First-principles data

RPBE on r2SCAN+rVV10 geometries predicts that single Sc atom on freestanding monolayer 1H-MoTe2 with a V_Mo defect (remark: the same calculation in r2SCAN+rVV10 missed its lab check) has an Eb at the lowest-energy site, relative to the free atom (positive = bound) of 7.79 eV, a transition-state energy relative to the isolated atom, for passage through the sheet of -3.45 eV, a ΔE_min (ref. adatom on pristine sheet) of -6.61 eV and a transition-state energy for passing through the sheet, relative to an adatom on the pristine sheet of -2.26 eV.
r²SCAN gives the H-O pair (interstitial H and interstitial O) in Ru (P63/mmc) (96-site supercell, 2.05 Å apart, sharing no host neighbours, H beside 3 Ru, O beside 4 Ru) (remark: not checked against measurements) an Eb (positive if bound) of -0.186 eV.
r2SCAN+rVV10 gives Re single atom + V_Te(top) in free-standing 1H-MoTe2 monolayer (remark: this method missed its lab check) an Eb at the lowest-energy site, relative to the free atom (positive = bound) of 5.95 eV, a formation energy at the most stable site, referenced to bulk Re of 2.01 eV and a ΔE_min (ref. adatom on pristine sheet) of -4.46 eV.
r2SCAN+rVV10 predicts that one Sr atom on free-standing monolayer 1T-ZrS2 with two S vacancies, one in each face and as close as they can be (remark: this method missed its lab check; includes a lasting relaxation of the sheet; the empty opening is metastable) has an Eb at the lowest-energy site, relative to the free atom (positive = bound) of 3.76 eV, a transition-state energy relative to the isolated atom, for passage through the sheet of -2.14 eV, a formation energy at the most stable site, referenced to bulk Sr of -1.78 eV, an E_f of the penetration transition state (μ_Sr = bulk Sr) of -0.17 eV, a ΔE_min (ref. adatom on pristine sheet) of 0.38 eV and a transition-state energy for passing through the sheet, relative to an adatom on the pristine sheet of 2.00 eV.